Calculations on an O atom (bonded to 2 In and 2 Zn at 2.05 to 2.26 Å) in amorphous InGaZnO4 with a low mass density of 5.24 g cm⁻³ (defect-free, quenched sample 2) with LAK on r2SCAN geometries (remark: such values missed their lab check; a learned potential made the glass) yield a quadrupole coupling C_Q of ¹⁷O of -3.38 MHz.
Calculations on CHCCHCCCHCHO* + O* → CHCCHCCCHCO* + OH* on Ru(10-11) with harmonic transition-state theory on r2SCAN+rVV10//rev-vdW-DF2 (remark: the same calculation in rev-vdW-DF2 missed its lab check on barriers; a lower path, on which other bonds change too, may exist; the barrier may be far too high, as the path may not begin at the reactant's lowest pose) yield a log10 of the forward rate constant in s⁻¹ (200 °C, per site at unit coverages) of -4.1, a log10 of the forward rate constant in s⁻¹ (300 °C, per site at unit coverages) of -1.2, a log10 of the forward rate constant in s⁻¹ (400 °C, per site at unit coverages) of 0.9 and a log10 of the backward rate constant in s⁻¹ (300 °C, per site at unit coverages) of -2.2.
Calculations on gaseous RhF4⁺ (singlet, cation of: rhodium tetrafluoride) with r2SCAN-D4//ωB97X-D3(BJ) (remark: a ground state's spin is unsure) yield an electronic energy of the triplet relative to the singlet of -0.02 eV.
Calculations on the gas-phase reaction YCl2(SH) → YCl2 + SH with a collision-limit estimate on PBE0-D3(BJ) (remark: not checked against measurements) yield a log10 of an upper bound on the high-pressure rate constant in s⁻¹ (200 °C) of -25.6, a log10 of an upper bound on the high-pressure rate constant in s⁻¹ (300 °C) of -18.1 and a log10 of an upper bound on the high-pressure rate constant in s⁻¹ (400 °C) of -12.9.
Calculations on tetrakis(ethylmethylamido)hafnium adsorbed on a full inhibitor layer of pyridine (bound by pyridine → C5H4N* + ½ H2; 4.7 per nm²), less one molecule per cell, on bare W(110) slab (1.48 nm² cell) with optB88-vdW//r2SCAN+rVV10 (remark: not checked against measurements) yield a molecular adsorption energy (negative if bound) of -1.15 eV.
With LAK on r2SCAN geometries, we obtain for an In atom (bonded to 6 O; 3.73 Å from the defect) at an O vacancy holding one H (charge -1; as H on metal; the missing O was bonded to 2 In and 2 Ga; nearest metals Ga at 2.0 Å, In at 2.2 Å, In at 2.4 Å, Ga at 2.5 Å and Ga at 3.3 Å) in amorphous In-Ga oxide (In:Ga = 3:1) (remark: such values missed their lab check, which had only other elements; a learned potential made the glass; it may ionize in a larger cell; metals trap two of the electrons, and in HSE06 such forms are almost never as stable as charge +1; includes a lasting rearrangement of the glass) a quadrupole coupling C_Q of ¹¹⁵In of -97 MHz.
Calculations on O on P's site in In4AsP3 (space group P-43m) (an ordered alloy) with r2SCAN+rVV10 with HSE06 band edges (remark: this method missed its lab check) yield a highest stable charge of 1 e.
With r²SCAN, we obtain for the hcp Ru(0001) / about 10 Å of melt-quenched Ta2N / hcp Ru(0001) junction (the lowest in energy of 3 small samples, listed from the bottom up, close-packed rows parallel) (remark: a learned potential made the glass; the film is partly ordered) a mean Bader charge of the interlayer's N atoms of -1.73 e and a mean Bader charge of the interlayer's Ta atoms of 1.05 e.
Calculations on the gas-phase reaction Hf(NH2)(OMe)3 → Hf(OMe)3 + NH2 with ωB97M-V//PBE0-D3(BJ) (remark: not checked against measurements) yield a bond dissociation enthalpy at 298 K of 431.0 kJ/mol, a Gibbs energy of reaction at 298 K and 1 bar of 380 kJ/mol, a Gibbs energy of reaction at 500 K and 1 bar of 344 kJ/mol and a Gibbs energy of reaction at 700 K and 1 bar of 308 kJ/mol.
With HSE06+rVV10 on r2SCAN+rVV10 geometries, we obtain for Ga single atom on defective free-standing 1H-MoS2 monolayer with a four-atom vacancy (1 Mo + 3 neighbouring S) cut from the upper side (remark: not checked against measurements; leaving the opening costs more) a barrier to pass through the sheet from its deepest site of 0.78 eV.
With LAK on r2SCAN geometries, we obtain for an O atom (bonded to 1 Ga and 2 Zn; 1.61 Å from the defect) at interstitial H (charge -1; as a hydroxyl; nearest metals Ga at 2.4 Å, Zn at 2.5 Å, Zn at 2.5 Å, Zn at 2.7 Å and Ga at 2.7 Å) in a-InGaZnO (In:Ga:Zn = 1:3:2) (remark: such values missed their lab check; a learned potential made the glass; metals trap two of the electrons, and in HSE06 such forms are almost never as stable as charge +1; includes a lasting rearrangement of the glass) a quadrupole coupling C_Q of ¹⁷O of 2.93 MHz.
Calculations on CH3CH2CH3 adsorbed on the Si-terminated CoSi2(111) surface with detailed balance with unit sticking on r2SCAN+rVV10//rev-vdW-DF2 (remark: the same calculation in rev-vdW-DF2 missed its lab check on binding energies) yield a log10 of the desorption rate constant in s⁻¹ (200 °C) of 12.4, a log10 of the desorption rate constant in s⁻¹ (300 °C) of 12.8 and a log10 of the desorption rate constant in s⁻¹ (400 °C) of 13.0.